Calculated properties

mBJ predicts that tetragonal SnZrSe₄ in I-4 has an electron effective mass of 0.73 m_e.
PBEsol predicts that hexagonal lanthanum lutetium oxide (LaLuO₃) in P6₃/mmc has an electron effective mass of 0.43 m_e.
rev-vdW-DF2 gives SrPbCd2O2S2 in P3m1 an electron effective mass of 0.28 m_e.
WC predicts that Cd6TeSe5 in P31m has an electron effective mass of 0.04 m_e.
PBEsol predicts that Li2LaAgI6 in P-3m1 has an electron effective mass of 2.48 m_e.
PBEsol gives tetragonal MgAs₂ in I4₁22 an electron effective mass of 0.12 m_e.
r2SCAN gives Tl2AsF5 in I4mm an electron effective mass of 0.62 m_e.
PBEsol predicts that orthorhombic Zn₃Cd₂In₂S₈ in F222 has an electron effective mass of 0.16 m_e.